rev-vdW-DF2 predicts that the GaN(10-10)-supported Cu_4 cluster (bare support) (unreacted with the surface) (remark: the same calculation in r2SCAN+rVV10 missed its lab check; the flat form isn't level) has an energy of the heaped or upright form less the flat-lying form of 0.40 eV.

RPBE predicts that Au_5 cluster adsorbed on Cu(100) (unreacted with the surface) (remark: the same calculation in r2SCAN+rVV10 missed its lab check; a larger cell may hold a lower, longer shape) has an energy of the heaped or upright form less the flat-lying form of 0.74 eV.

r2SCAN+rVV10 predicts that a 5-atom Rh cluster on TiN(111), with a full layer of NH in the places of the next N (unreacted with the surface) (remark: this method missed its lab check; a lower flat form between the capping groups may have been missed; rests on an intact structure that is metastable against reacting with the surface; an idealized termination) has an energy of the heaped or upright form less the flat-lying form of -2.27 eV.

rev-vdW-DF2 predicts that Ir_4 cluster on 1L-WS₂ (unreacted with the surface) (remark: the same calculation in r2SCAN+rVV10 missed its lab check) has an energy of the heaped or upright form less the flat-lying form of -0.86 eV.

PBEsol gives Au_4 cluster adsorbed on Ag(111) (unreacted with the surface) (remark: the same calculation in r2SCAN+rVV10 missed its lab check; a larger cell may hold a lower, longer shape) an energy of the heaped or upright form less the flat-lying form of 0.45 eV.

RPBE gives the NiAl(110)-supported Rh_2 cluster (bare support) (unreacted with the surface) (remark: the same calculation in r2SCAN+rVV10 missed its lab check) an energy of the heaped or upright form less the flat-lying form of 2.61 eV.

PBEsol gives Ir_4 cluster adsorbed on W(110) (unreacted with the surface) (remark: the same calculation in r2SCAN+rVV10 missed its lab check) an energy of the heaped or upright form less the flat-lying form of 2.93 eV.

PBEsol predicts that a 4-atom Pt cluster on bare β-Mo2N(001) (unreacted with the surface) (remark: the same calculation in r2SCAN+rVV10 missed its lab check; a much lower form may have been missed) has an energy of the heaped or upright form less the flat-lying form of 2.26 eV.

HSE06+D3(BJ)//r2SCAN+rVV10 gives the AlN(10-10)-supported Ni_6 cluster (bare support) (unreacted with the surface) (remark: the same calculation in r2SCAN+rVV10 missed its lab check; the program warned about an electronic state) an energy of the heaped or upright form less the flat-lying form of 0.61 eV.

r2SCAN+rVV10 predicts that Au_5 on θ-TaN(0001) terminated by 1 ML NH at the next N sites (unreacted with the surface) (remark: this method missed its lab check; a larger cell may hold a lower, longer shape; the program warned about an electronic state; the slab's magnetism may be an artefact; an idealized termination) has an energy of the heaped or upright form less the flat-lying form of 0.37 eV.

rev-vdW-DF2 predicts that a supported Cu_3 cluster on 1L SnS₂ (1T polytype) (unreacted with the surface) (remark: the same calculation in r2SCAN+rVV10 missed its lab check; a much lower form may have been missed; rests on an intact structure that is metastable against reacting with the surface) has an energy of the heaped or upright form less the flat-lying form of -0.28 eV.

PBEsol predicts that Rh2 adsorbed on the fluorinated α-Al₂O₃(0001) surface with 15.3 bridging F atoms per nm² (unreacted with the surface) (remark: the same calculation in r2SCAN+rVV10 missed its lab check; the flat form isn't level) has an energy of the heaped or upright form less the flat-lying form of -0.05 eV.

PBEsol predicts that Pt_2 cluster adsorbed on Ru(0001) (unreacted with the surface) (remark: the same calculation in r2SCAN+rVV10 missed its lab check) has an energy of the heaped or upright form less the flat-lying form of 2.83 eV.

PBEsol predicts that 3-atom Au cluster on CH₃-covered Si(111) with full coverage of one CH₃ on each top-layer Si atom (unreacted with the surface) (remark: the same calculation in r2SCAN+rVV10 missed its lab check; may include a change of the surface itself) has an energy of the heaped or upright form less the flat-lying form of -0.02 eV.

r2SCAN+rVV10 gives a 5-atom Mn cluster on graphene (unreacted with the surface) (remark: this method missed its lab check; the flat form may be barely stable, or a saddle) an energy of the heaped or upright form less the flat-lying form of -1.17 eV.

r2SCAN+rVV10 predicts that Ti_4 cluster adsorbed on Ta(110) (unreacted with the surface) (remark: this method missed its lab check; its magnetic state differs between methods) has an energy of the heaped or upright form less the flat-lying form of 2.61 eV.

r2SCAN+rVV10 predicts that Mg_3 cluster on 1L-WSe₂ (unreacted with the surface) (remark: this method missed its lab check; the program warned about an electronic state; the heaped form may be barely stable, or a saddle) has an energy of the heaped or upright form less the flat-lying form of 0.96 eV.

HSE06+D3(BJ)//r2SCAN+rVV10 predicts that Cu_4/SiO₂(101) (α-cristobalite, 2.4 OSiMe3 nm⁻², 2.4 OH nm⁻²) (unreacted with the surface) (remark: the same calculation in r2SCAN+rVV10 missed its lab check; may include a change of the surface itself; an atom lies within the surface; the flat form isn't level) has an energy of the heaped or upright form less the flat-lying form of -0.32 eV.

r2SCAN+rVV10 gives Al_6 cluster adsorbed on Ti(0001) (unreacted with the surface) (remark: this method missed its lab check; a larger cell may hold a lower, longer shape; rests on an intact structure that is metastable against reacting with the surface; the slab's magnetism may be an artefact) an energy of the heaped or upright form less the flat-lying form of 0.27 eV.

r2SCAN+rVV10 predicts that Ir_2 cluster on 1L-MoS₂ (unreacted with the surface) (remark: this method missed its lab check; rests on an intact structure that is metastable against reacting with the surface) has an energy of the heaped or upright form less the flat-lying form of 0.68 eV.

PBEsol predicts that a supported Ru_4 cluster on 1L PtSe₂ (1T polytype) (unreacted with the surface) (remark: the same calculation in r2SCAN+rVV10 missed its lab check; rests on an intact structure that is metastable against reacting with the surface) has an energy of the heaped or upright form less the flat-lying form of -0.86 eV.

r2SCAN+rVV10 gives the InP(110)-supported Ag_4 cluster (bare support) (unreacted with the surface) (remark: this method missed its lab check; an atom lies within the surface; the flat form isn't level) an energy of the heaped or upright form less the flat-lying form of -0.04 eV.

PBEsol predicts that the m-HfO₂(-111)-supported Sb_5 cluster (bare support) (unreacted with the surface) (remark: the same calculation in r2SCAN+rVV10 missed its lab check) has an energy of the heaped or upright form less the flat-lying form of -0.38 eV.

PBEsol predicts that a 6-atom Ag cluster on Ir(111) (unreacted with the surface) (remark: the same calculation in r2SCAN+rVV10 missed its lab check) has an energy of the heaped or upright form less the flat-lying form of 0.56 eV.

r2SCAN+rVV10 gives Rh_5 cluster on 1L-MoTe₂ (unreacted with the surface) (remark: this method missed its lab check; the flat form isn't level) an energy of the heaped or upright form less the flat-lying form of -0.66 eV.

r2SCAN+rVV10 gives Ir_5 cluster adsorbed on Pt(111) (unreacted with the surface) (remark: this method missed its lab check; includes a change of the slab's own moment; the program warned about an electronic state) an energy of the heaped or upright form less the flat-lying form of 0.43 eV.

rev-vdW-DF2 predicts that a 5-atom W cluster on single-layer hexagonal BN (unreacted with the surface) (remark: the same calculation in r2SCAN+rVV10 missed its lab check) has an energy of the heaped or upright form less the flat-lying form of -2.26 eV.

PBEsol predicts that the TaC(100)-supported Ti_5 cluster (bare support) (unreacted with the surface) (remark: the same calculation in r2SCAN+rVV10 missed its lab check) has an energy of the heaped or upright form less the flat-lying form of 0.03 eV.

PBEsol predicts that the RuO₂(110)-supported Mo_5 cluster (bare support) (unreacted with the surface) (remark: the same calculation in r2SCAN+rVV10 missed its lab check; a larger cell may hold a lower, longer shape; rests on an intact structure that is metastable against reacting with the surface; the slab's magnetism may be an artefact) has an energy of the heaped or upright form less the flat-lying form of -0.62 eV.

r2SCAN+rVV10 gives a 6-atom W cluster on Al(111) (unreacted with the surface) (remark: this method missed its lab check; rests on an intact structure that is metastable against reacting with the surface) an energy of the heaped or upright form less the flat-lying form of -0.34 eV.

rev-vdW-DF2 predicts that the GaAs(110)-supported Cu_3 cluster (bare support) (unreacted with the surface) (remark: the same calculation in r2SCAN+rVV10 missed its lab check; an atom lies within the surface) has an energy of the heaped or upright form less the flat-lying form of 0.08 eV.

RPBE predicts that the TiC(100)-supported Co_6 cluster (bare support) (unreacted with the surface) (remark: the same calculation in r2SCAN+rVV10 missed its lab check) has an energy of the heaped or upright form less the flat-lying form of 0.09 eV.